Simulation summary

According to GGA-PBEsol, the (114) surface of SrZnBi₂ intermetallic (I4/mmm, tetragonal) has a work function of 3.69 eV. According to r2SCAN with the gap of HSE06, with independent particles, magnesium mercury cadmium telluride (MgHg₂Cd₂Te₅) (I4̄m2, tetragonal) has a film's extinction coefficient k at 193 nm of 1.99 and a film's refractive index n at 193 nm of 2.00. According to perturbation theory (r2SCAN), BaSSe₂ (P4̄2₁m, tetragonal) has an electronic permittivity, as AMSET was given it of 6.2. According to r²SCAN, praseodymium iridium boride (PrIr₃B₂) (P6/mmm, hexagonal) has a formation energy of -0.69 eV per atom. At the r2SCAN, from the optical spectrum level, CaLa₂Bi₂ intermetallic (I4/mmm, tetragonal) shows a plasma energy of the free electrons of 1.98 eV. At the r²SCAN level, La₂Mn₂NSi₂ (001) (C2/m, monoclinic) shows a work function of 3.02 eV. According to r²SCAN, titanium vanadium carbide (TiV₂C₂) (Immm, orthorhombic) has a density of 5.22 g/cm³, an energy above competing phases of 10 meV/atom, a cohesive energy of 6.57 eV/atom and a states at Fermi level of 0.36 per eV per atom. At the r2SCAN+rVV10 level, barium zinc fluoride (Ba₂Zn₃F₁₀) (C2/m, monoclinic) shows a formation energy of -3.30 eV per atom. At the HSE level, chalcopyrite BCuSe₂ shows a magnetic moment of 0.00 μB per atom. According to r²SCAN, the (110) surface of Ba3ZnAl4 (Pmmn) has a surface energy of 0.54 J/m². According to Boltzmann equation in PET-MAD, on a structure that the potential relaxed and DFT didn't, yttrium magnesium selenide (Y₂MgSe₄) (Pnma, orthorhombic) (temperature: 300) has a share of the lattice thermal conductivity that is tunnelling between modes at 300 K by the Boltzmann equation in a learned potential of 8.03 %, a share of the heat-carrying phonons' scattering that is by four-phonon collisions at 300 K by the Boltzmann equation in a learned potential of 8.3 %, a free path beyond which half of the heat is carried at 300 K by the Boltzmann equation in a learned potential of 48.2 nm, a lattice thermal conductivity along a at 300 K by the Boltzmann equation in a learned potential of 2.07 W/(m K), a lattice thermal conductivity along b at 300 K by the Boltzmann equation in a learned potential of 3.01 W/(m K) and a lattice thermal conductivity along c at 300 K by the Boltzmann equation in a learned potential of 2.98 W/(m K). At the r²SCAN level, yttrium indium nitride (Y₇In₃N₂) (I4/mmm, tetragonal) shows a magnetic moment of 0.00 μB per atom. At the PBEsol with the coupling to phonons level, CuS2 (Pa-3) shows a Sommerfeld coefficient γ of 5.19 mJ/(mol K²). According to r2SCAN+rVV10, copper titanium selenide (Cu₂TiSe₃) (C2/m, monoclinic) has a lattice thermal conductivity along a at 300 K by the Boltzmann equation in r2SCAN of 2.32 W/(m K), a lattice thermal conductivity along b at 300 K by the Boltzmann equation in r2SCAN of 3.26 W/(m K), a lattice thermal conductivity along c at 300 K by the Boltzmann equation in r2SCAN of 2.14 W/(m K), a free path beyond which half of the heat is carried at 300 K by the Boltzmann equation in r2SCAN of 59.0 nm, a mean lattice thermal conductivity with one isotope of each element at 300 K by the Boltzmann equation in r2SCAN of 2.61 W/(m K) and a share of the heat-carrying phonons' scattering that is by four-phonon collisions at 300 K by the Boltzmann equation in r2SCAN of 7.7 %. At the r²SCAN level, Ti₃Sn intermetallic (Cmcm, orthorhombic) shows a share of sunlight that a flat surface absorbs of 45 %, a transmittance of daylight through a film 10 nm thick of 25 %, a plasmonic quality −ε1/ε2 at 633 nm of 0.00, a reflectance at 633 nm of 50 %, a mean ε2 of the transitions between bands from 800 to 2500 nm of 39.3 and a mean absorption of a small sphere in water from 700 to 1350 nm of 5.2 μm² per μm³. According to Eliashberg theory (on r2SCAN's linear response, with PBEsol's spin-orbit correction), yttrium bismuth selenide (Y₃Bi₂Se) (P3̄m1, trigonal) has a Sommerfeld coefficient γ in r2SCAN, with any correction for spin-orbit coupling of 6.01 mJ/(mol K²), a superconducting temperature by anisotropic Eliashberg theory in r2SCAN, with any correction for spin-orbit coupling of 0.0 K, an electron-phonon coupling λ of 0.35, a superconducting temperature by isotropic Eliashberg theory of 0.0 K, a product of λ and the phonons' mean square energy in r2SCAN, with any correction for spin-orbit coupling of 68 meV² and a logarithmic mean energy of the phonons that couple in r2SCAN, with any correction for spin-orbit coupling of 12.4 meV. According to r2SCAN+rVV10, Ca₇O₂Sb₃ (101) (I4/mmm, tetragonal) has a surface energy of 0.71 J/m². According to an optimally tuned hybrid with spin-orbit coupling, B₄Ga₈O₁₈ (Cm, monoclinic) has a calculated band gap of 6.47 eV. Experimentally, B4Ga8O18 (C2/m) has a band gap of 4.46 eV (powder, sol-gel synthesis). According to r2SCAN+rVV10, GeLa₄SbTe₂ (111) (P2/m, monoclinic) has a work function of 3.23 eV. At the r²SCAN level, Mg3NiO4 (Pm-3m) shows a lowest optical vibration at Γ of 225 cm⁻¹. At the r2SCAN+U level, gadolinium iron oxide (Gd₃FeO₆) (Cmc2₁, orthorhombic) (remark: the magnetic order is undecided) shows a largest atomic moment of 6.86 μB, a magnetisation of 0.75 T and a lead of parallel spins over the best other order of -13 meV per magnetic atom. At the r²SCAN level, iron cobalt germanide (Fe₁₄CoGe) (Cmmm, orthorhombic) shows a formation energy of -0.05 eV per atom. At the r2SCAN+rVV10 level, Rh2InAs (P21/c) shows a formation energy of -0.54 eV per atom. According to AMSET without the carriers' screening of phonons (r2SCAN's bands fitted to HSE06's, with spin-orbit coupling), Cd2Sn2SbP3 (C2) has a mobility with 10¹⁹ holes per cm³ at 600 K by AMSET of 57 cm²/(V s).